Q: What does GGA-PBEsol give for RuRh₃Al₄ (Im3̄m)?
A: The mean atomic volume is 13.1 A^3/atom.

Task: estimate the GGA-PBEsol result for a neutral Ti self-interstitial in LT-TiPtGe (48-atom supercell) (remark: doubtful: the moment doesn't fit the electron count, so bands are partly filled on this k-mesh).
Answer: net spin magnetisation per cell 2.222 Bohr magnetons and highest spin moment of any atom 0.878 Bohr magnetons

Q: What does PBE+D3(BJ) give for rhombohedral dibismuth triselenide (R3̄m) (remark: doubtful: the gap is so narrow that the bands may be crossed or inverted)?
A: The calculated smallest direct gap is 0.132 eV.
Measurements on it find a band gap of 0.27 eV (tetradymite, 298 K).

Task: estimate the GGA-PBEsol result for a (0001) film of Ag (about 7 Å thick, with Cu for the outermost Ag) (remark: doubtful).
Answer: DOS within ~0.2 eV of E_F 0.351 states/eV per atom

Q: What does PBE+D3 give for a sheet of SnSSe (P21/m) (2 layers)?
A: The cleavage energy E_cl is 0.33 J m⁻².

Task: estimate the HSEsol result for the (111) surface of vacancy-ordered double perovskite Rb2PdCl6 (Fm-3m) (11.4 Å film).
Answer: calculated E_g 2.52 eV

Task: estimate the DFT-LDA result for the (112̄0) facet of KYF₄ (potassium yttrium tetrafluoride) (R3̄m) (5.9 Å slab).
Answer: ionization potential (IP) 7.77 eV

Task: estimate the GGA-PBEsol result for LaSi2TaO8 (I-4m2).
Answer: low-frequency dielectric constant 14.9

Q: What does PBE+D3(BJ) give for CaCdBr4 (P2/m)?
A: The mean atomic volume is 30.4 A^3/atom.

Q: What does r2SCAN+D3(BJ) give for N at the O position in ilmenite lithium metaniobate (site fraction 1/24)?
A: The net spin magnetisation per cell is 1 Bohr magnetons and the highest spin moment of any atom is 0.605 Bohr magnetons.

Q: What does PET-MAD-S 1.6 (machine-learned potential) give for the (110) surface of rock-salt HfC (Fm-3m) (13.0 Å film)?
A: The surface energy is 3.76 J m⁻².
In the lab, HfC (phase not stated) shows a mean surface energy of 2.13 J/m² (1723 K, multiphase equilibrium).

Task: estimate the PET-OMAD-S (machine-learned potential) result for V₂WGe₆ (C222).
Answer: bulk modulus 157 GPa